## Sc₃S₂ (R3̄c, No. 167), (0001) facet, 11.7 Å film
DFT-LDA results
WF: 4.29 eV